{"formula": "non-crystalline In–Ga–Zn oxide with [In]:[Ga]:[Zn] = 1:3:2", "case": "Zn atom (neighbours O at 1.88, 1.95, 1.96 and 2.27 Å; nearest metal Ga at 2.94 Å; 4.4 Å from the defect) at an O vacancy (charge +1; the missing O was bonded to 3 Ga; nearest metals Ga at 1.7 Å, Ga at 1.9 Å, Ga at 2.2 Å, Ga at 3.4 Å and Ga at 3.5 Å)", "xc": "HSE06 on r2SCAN geometries", "remark": "not checked against measurements; a learned potential made the glass; the isotropic part lacks core polarization; this form is never the stable one in HSE06", "⁶⁷Zn Fermi contact coupling constant [MHz]": 5.7, "principal value of A(⁶⁷Zn) with the smallest magnitude [MHz]": 5.0, "⁶⁷Zn hyperfine tensor eigenvalue of second-largest magnitude [MHz]": 5.5, "⁶⁷Zn hyperfine coupling Azz (largest-magnitude principal value) [MHz]": 6.5}
{"formula": "amorphous indium zinc oxide with an atomic In:Zn ratio of 1:3", "case": "Zn atom (neighbours O at 1.94, 1.98 and 2.04 Å; nearest metal Zn at 2.82 Å; 1.9 Å from the defect) with the most spin in its sphere at an O vacancy (charge +1; the missing O was bonded to 1 In and 3 Zn; nearest metals Zn at 1.9 Å, Zn at 1.9 Å, Zn at 2.5 Å, In at 2.6 Å and In at 3.3 Å)", "xc": "HSE06 on r2SCAN geometries", "remark": "not checked against measurements; a learned potential made the glass; it may ionize in a larger cell; the isotropic part lacks core polarization; this form is never the stable one in HSE06", "⁶⁷Zn Fermi contact coupling constant [MHz]": 244, "principal value of A(⁶⁷Zn) with the smallest magnitude [MHz]": 235, "⁶⁷Zn hyperfine tensor eigenvalue of second-largest magnitude [MHz]": 237, "⁶⁷Zn hyperfine coupling Azz (largest-magnitude principal value) [MHz]": 260}
{"formula": "InGaZnO4 with an amorphous structure", "case": "Zn atom (neighbours O at 1.90, 2.02, 2.04 and 2.32 Å; H at 1.78 Å; nearest metal Zn at 2.93 Å; 1.78 Å from the defect) at an O vacancy holding two H (charge +1; as two H on metals; the missing O was bonded to 2 In, 1 Ga and 1 Zn; nearest metals Ga at 2.1 Å, In at 2.2 Å, Zn at 2.3 Å, In at 2.5 Å and Zn at 3.2 Å)", "xc": "r²SCAN", "remark": "a learned potential made the glass; the structure isn't a minimum in HSE06; the isotropic part lacks core polarization; this form is never the stable one in HSE06", "⁶⁷Zn Fermi contact coupling constant [MHz]": -34.0, "principal value of A(⁶⁷Zn) with the smallest magnitude [MHz]": -19.0, "⁶⁷Zn hyperfine tensor eigenvalue of second-largest magnitude [MHz]": -36.5, "⁶⁷Zn hyperfine coupling Azz (largest-magnitude principal value) [MHz]": -46.5}
{"formula": "non-crystalline In–Ga–Zn oxide with [In]:[Ga]:[Zn] = 1:1:2", "case": "Zn atom (neighbours O at 1.87, 1.88 and 1.91 Å; nearest metal Zn at 2.89 Å; 2.07 Å from the defect) at an O vacancy (charge +1; the missing O was bonded to 1 Ga and 2 Zn; nearest metals Ga at 1.9 Å, Zn at 2.1 Å, Zn at 2.5 Å, Zn at 3.2 Å and Ga at 3.3 Å)", "xc": "r²SCAN", "remark": "not checked against measurements; a learned potential made the glass; the isotropic part lacks core polarization; this form is never the stable one in HSE06", "⁶⁷Zn Fermi contact coupling constant [MHz]": 25.4, "principal value of A(⁶⁷Zn) with the smallest magnitude [MHz]": 20.9, "⁶⁷Zn hyperfine tensor eigenvalue of second-largest magnitude [MHz]": 22.0, "⁶⁷Zn hyperfine coupling Azz (largest-magnitude principal value) [MHz]": 33.4}
{"formula": "amorphous gallium zinc oxide with an atomic Ga:Zn ratio of 1:1", "case": "Zn atom (neighbours O at 1.93, 1.98, 1.99 and 2.04 Å; nearest metal Zn at 3.17 Å; 2.86 Å from the defect) at interstitial H (charge 0; as H on metal; nearest metals Zn at 1.7 Å, Zn at 2.4 Å, Ga at 2.6 Å, Zn at 2.9 Å and Ga at 3.0 Å)", "xc": "HSE06 on r2SCAN geometries", "remark": "a learned potential made the glass; the isotropic part lacks core polarization; this form is never the stable one in HSE06", "⁶⁷Zn Fermi contact coupling constant [MHz]": -3.9, "principal value of A(⁶⁷Zn) with the smallest magnitude [MHz]": -3.8, "⁶⁷Zn hyperfine tensor eigenvalue of second-largest magnitude [MHz]": -4.0, "⁶⁷Zn hyperfine coupling Azz (largest-magnitude principal value) [MHz]": -4.0}
{"formula": "amorphous gallium zinc oxide with an atomic Ga:Zn ratio of 1:2", "case": "Zn atom (neighbours O at 1.87, 1.96, 2.02 and 2.05 Å; nearest metal Zn at 2.76 Å; 4.53 Å from the defect) at an O vacancy (charge +1; the missing O was bonded to 1 Ga and 3 Zn; nearest metals Zn at 1.6 Å, Zn at 1.9 Å, Zn at 2.2 Å, Ga at 3.2 Å and Zn at 3.2 Å)", "xc": "r²SCAN", "remark": "not checked against measurements; a learned potential made the glass; the isotropic part lacks core polarization; this form is never the stable one in HSE06", "⁶⁷Zn Fermi contact coupling constant [MHz]": 21.5, "principal value of A(⁶⁷Zn) with the smallest magnitude [MHz]": 20.7, "⁶⁷Zn hyperfine tensor eigenvalue of second-largest magnitude [MHz]": 21.0, "⁶⁷Zn hyperfine coupling Azz (largest-magnitude principal value) [MHz]": 22.9}
{"formula": "amorphous gallium zinc oxide with an atomic Ga:Zn ratio of 1:5", "case": "Zn atom (neighbours O at 1.95, 1.97 and 2.06 Å; nearest metal Zn at 2.70 Å; 1.8 Å from the defect) at an O vacancy (charge +1; the missing O was bonded to 1 Ga and 2 Zn; nearest metals Zn at 1.5 Å, Zn at 1.8 Å, Ga at 2.9 Å, Zn at 3.0 Å and Zn at 3.5 Å)", "xc": "HSE06 on r2SCAN geometries", "remark": "not checked against measurements; a learned potential made the glass; it may ionize in a larger cell; the isotropic part lacks core polarization; this form is never the stable one in HSE06", "⁶⁷Zn Fermi contact coupling constant [MHz]": 179, "principal value of A(⁶⁷Zn) with the smallest magnitude [MHz]": 169, "⁶⁷Zn hyperfine tensor eigenvalue of second-largest magnitude [MHz]": 179, "⁶⁷Zn hyperfine coupling Azz (largest-magnitude principal value) [MHz]": 189}
{"formula": "non-crystalline In–Ga–Zn oxide with [In]:[Ga]:[Zn] = 1:3:6", "case": "Zn atom (neighbours O at 1.93, 2.00, 2.15 and 2.17 Å; H at 1.73 Å; nearest metal Ga at 2.74 Å; 1.73 Å from the defect) at an O vacancy holding one H (charge 0; as H on metal; the missing O was bonded to 2 Ga and 1 Zn; nearest metals Ga at 1.8 Å, Zn at 2.0 Å, Ga at 2.4 Å, Zn at 2.5 Å and Zn at 3.1 Å)", "xc": "r²SCAN", "remark": "not checked against measurements; a learned potential made the glass; it may ionize in a larger cell; the isotropic part lacks core polarization; this form is never the stable one in HSE06", "⁶⁷Zn Fermi contact coupling constant [MHz]": 73.5, "principal value of A(⁶⁷Zn) with the smallest magnitude [MHz]": 69.0, "⁶⁷Zn hyperfine tensor eigenvalue of second-largest magnitude [MHz]": 69.4, "⁶⁷Zn hyperfine coupling Azz (largest-magnitude principal value) [MHz]": 82.1}
{"formula": "amorphous In-Ga-Zn oxide (In:Ga:Zn = 1:1:4)", "case": "Zn atom (neighbours O at 2.02, 2.02, 2.02 and 2.02 Å; nearest metal Zn at 2.83 Å; 4.18 Å from the defect) at interstitial H (charge 0; as H on metal; nearest metals Zn at 1.8 Å, Zn at 1.9 Å, Zn at 2.9 Å, Zn at 2.9 Å and Ga at 3.2 Å)", "xc": "HSE06 on r2SCAN geometries", "remark": "a learned potential made the glass; the isotropic part lacks core polarization; this form is never the stable one in HSE06", "⁶⁷Zn Fermi contact coupling constant [MHz]": -4.8, "principal value of A(⁶⁷Zn) with the smallest magnitude [MHz]": -4.5, "⁶⁷Zn hyperfine tensor eigenvalue of second-largest magnitude [MHz]": -4.8, "⁶⁷Zn hyperfine coupling Azz (largest-magnitude principal value) [MHz]": -5.3}
{"formula": "amorphous indium zinc oxide with an atomic In:Zn ratio of 1:5", "case": "Zn atom (neighbours O at 1.91, 2.00 and 2.03 Å; nearest metal Zn at 2.79 Å; 2.1 Å from the defect) at an O vacancy (charge +1; the missing O was bonded to 4 Zn; nearest metals Zn at 1.8 Å, Zn at 2.1 Å, Zn at 2.3 Å, Zn at 2.6 Å and Zn at 3.6 Å)", "xc": "r²SCAN", "remark": "not checked against measurements; a learned potential made the glass; it may ionize in a larger cell; the isotropic part lacks core polarization; this form is never the stable one in HSE06", "⁶⁷Zn Fermi contact coupling constant [MHz]": 23.4, "principal value of A(⁶⁷Zn) with the smallest magnitude [MHz]": 16.9, "⁶⁷Zn hyperfine tensor eigenvalue of second-largest magnitude [MHz]": 22.9, "⁶⁷Zn hyperfine coupling Azz (largest-magnitude principal value) [MHz]": 30.5}
{"formula": "non-crystalline In–Ga–Zn oxide with [In]:[Ga]:[Zn] = 5:1:3", "case": "Zn atom (neighbours O at 1.96, 1.96 and 2.01 Å; nearest metal Zn at 2.65 Å; 1.84 Å from the defect) with the most spin in its sphere at an O vacancy (charge +1; the missing O was bonded to 3 In and 1 Zn; nearest metals Zn at 1.8 Å, In at 2.1 Å, In at 2.2 Å, In at 2.8 Å and Zn at 3.0 Å)", "xc": "HSE06 on r2SCAN geometries", "remark": "not checked against measurements; a learned potential made the glass; it may ionize in a larger cell; the isotropic part lacks core polarization; this form is never the stable one in HSE06", "⁶⁷Zn Fermi contact coupling constant [MHz]": 249, "principal value of A(⁶⁷Zn) with the smallest magnitude [MHz]": 241, "⁶⁷Zn hyperfine tensor eigenvalue of second-largest magnitude [MHz]": 243, "⁶⁷Zn hyperfine coupling Azz (largest-magnitude principal value) [MHz]": 264}
{"formula": "amorphous In-Zn oxide (In:Zn = 1:1)", "case": "Zn atom (neighbours O at 1.86, 1.93 and 2.12 Å; nearest metal In at 2.89 Å; 1.92 Å from the defect) at an O vacancy (charge +1; the missing O was bonded to 2 In and 2 Zn; nearest metals Zn at 1.9 Å, In at 2.0 Å, In at 2.1 Å, Zn at 2.3 Å and Zn at 3.1 Å)", "xc": "HSE06 on r2SCAN geometries", "remark": "not checked against measurements; a learned potential made the glass; it may ionize in a larger cell; the isotropic part lacks core polarization; this form is never the stable one in HSE06", "⁶⁷Zn Fermi contact coupling constant [MHz]": 117, "principal value of A(⁶⁷Zn) with the smallest magnitude [MHz]": 108, "⁶⁷Zn hyperfine tensor eigenvalue of second-largest magnitude [MHz]": 112, "⁶⁷Zn hyperfine coupling Azz (largest-magnitude principal value) [MHz]": 131}
{"formula": "amorphous gallium zinc oxide with an atomic Ga:Zn ratio of 2:1", "case": "Zn atom (neighbours O at 1.87, 1.97, 2.01, 2.24 and 2.34 Å; nearest metal Ga at 2.84 Å; 3.97 Å from the defect) at interstitial H (charge 0; as H on metal; nearest metals Zn at 1.8 Å, Zn at 1.9 Å, Zn at 2.8 Å, Zn at 3.1 Å and Ga at 3.3 Å)", "xc": "HSE06 on r2SCAN geometries", "remark": "a learned potential made the glass; the isotropic part lacks core polarization; this form is never the stable one in HSE06", "⁶⁷Zn Fermi contact coupling constant [MHz]": 19.7, "principal value of A(⁶⁷Zn) with the smallest magnitude [MHz]": 17.4, "⁶⁷Zn hyperfine tensor eigenvalue of second-largest magnitude [MHz]": 18.2, "⁶⁷Zn hyperfine coupling Azz (largest-magnitude principal value) [MHz]": 23.6}
{"formula": "amorphous In-Ga-Zn oxide (In:Ga:Zn = 5:1:6)", "case": "Zn atom (neighbours O at 1.89, 1.96 and 2.06 Å; H at 1.63 Å; nearest metal Zn at 2.79 Å; 1.63 Å from the defect) at interstitial H (charge 0; as H on metal; nearest metals Zn at 1.6 Å, Zn at 1.8 Å, Zn at 2.4 Å, Zn at 3.2 Å and Zn at 3.3 Å)", "xc": "LAK on r2SCAN geometries", "remark": "a learned potential made the glass; the structure isn't a minimum in HSE06; the isotropic part lacks core polarization; this form is never the stable one in HSE06", "⁶⁷Zn Fermi contact coupling constant [MHz]": 27.4, "principal value of A(⁶⁷Zn) with the smallest magnitude [MHz]": 18.7, "⁶⁷Zn hyperfine tensor eigenvalue of second-largest magnitude [MHz]": 22.7, "⁶⁷Zn hyperfine coupling Azz (largest-magnitude principal value) [MHz]": 40.8}